The (110) surface plane of Co$_{5}$Ga$_{4}$Mn [P4/mmm] (6.0 Å film) was studied in HSE06 hybrid DFT (remark: doubtful: it includes the strain energy of another functional's geometry), where its surface energy equals 1.1 J/m². The (100) surface plane of NbO$_{4}$V [Cmm2] (9.9 Å film) was studied in PET-OMat-S (machine-learned potential), where its surface energy equals 1.2 J/m². Within DFT-LDA, the (110) surface plane of CdS [P4$_{2}$/mnm] (12.5 Å film) (remark: doubtful: it includes the strain energy of another functional's geometry) is found to have a surface energy of 1.2 J/m². Within EAM (force field), the (100) surface plane of Co$_{2}$NiPd [I$\bar{4}$m2] (7.3 Å film) is found to have a surface energy of 1.9 J/m². Within r2SCAN+rVV10, the (100) surface plane of Ge$_{2}$MnSc$_{2}$ [P4/mbm] (6.5 Å film) (remark: not the ground state; doubtful: it includes the strain energy of another functional's geometry) is found to have a surface energy of 1.8 J/m². The (001) surface plane of CuPd$_{2}$Zr [Pmmn] (9.7 Å film) was studied in DFT-LDA (remark: doubtful: it includes the strain energy of another functional's geometry), where its surface energy equals 2.1 J/m². Within r2SCAN meta-GGA, the (100) surface of TiAlN [I-4m2] (4.2 Å film) is found to have a surface energy of 1.2 J/m². The (110) surface of M-type GdTaO4 [C2/c] (4.8 Å film) was studied in HSEsol (remark: doubtful: it includes the strain energy of another functional's geometry), where its surface energy equals 1.2 J/m². Within r2SCAN meta-GGA, the (100) surface plane of Mn$_{2}$TiV$_{6}$ [C2/m] (13.2 Å film) is found to have a surface energy of 3.3 J/m². The (001) surface plane of GeLaPt$_{2}$ [Cmcm] (12.5 Å film) was studied in SCAN+rVV10 (remark: doubtful: it includes the strain energy of another functional's geometry), where its surface energy equals 1.3 J/m². The (001) surface plane of IrLi$_{2}$Na$_{2}$O$_{4}$ [C2/m] (18.0 Å film) was studied in DFT (PBEsol), where its surface energy equals 0.4 J/m². Within optPBE-vdW, the (110) surface plane of MoN$_{3}$Ta$_{2}$ [Pmc2$_{1}$] (8.2 Å film) (remark: doubtful: it includes the strain energy of another functional's geometry) is found to have a surface energy of 2.3 J/m².